DFT results

benitoite-type BaO9Si4, p-type transport / r²SCAN + spin-orbit coupling / Seebeck coefficient at 600 K (doping 1e+18 per cm³): 762 μV/K / Seebeck coefficient at 600 K (doping 1e+19 per cm³): 564 μV/K / Seebeck coefficient at 600 K (doping 1e+20 per cm³): 366 μV/K / Seebeck coefficient at 600 K (doping 1e+21 per cm³): 175 μV/K
neodymium dioxymonocyanamide (P-3m1) / r2SCAN (remark: 4f levels left out) / energy above hull: 0.0 meV/atom / density: 5.44 g/cm³
MgO6PdPt2 (Cmmm) / r2SCAN / percent change of axes for 1 percent of volume (a): 0.36 / percent change of axes for 1 percent of volume (b): 0.31 / percent change of axes for 1 percent of volume (c): 0.33
AsBiOSr4 (I4mm) / r2SCAN / refractive indices for light polarised (across c): 2.740 / refractive indices for light polarised (along c): 2.653
delafossite AgLuO2 (R-3m) / r2SCAN / electronic permittivity: 4.84 / ionic permittivity: 5.48 / refractive index: 2.20 / birefringence: 0.063 / reflectance below the gap: 0.141 / electronic polarisability: 8.36 Å³ per formula unit
CdCl6Pt (P-31c), at 300 K / r²SCAN+rVV10 / median free path (heat carriers): 25 nm / median speed (heat carriers): 1.5 km/s / median lifetime (heat carriers): 14 ps
DyNaSe2 (R-3m), at 300 K / r²SCAN+rVV10 / median speed (heat carriers along the worst direction): 1.1 km/s / median lifetime (heat carriers along the worst direction): 12 ps
YAgOTe (P4/nmm) / HSE06 + spin-orbit coupling / undoped Seebeck coefficient (a, 900 K): 630 μV/K / undoped Seebeck coefficient (c, 900 K): -1039 μV/K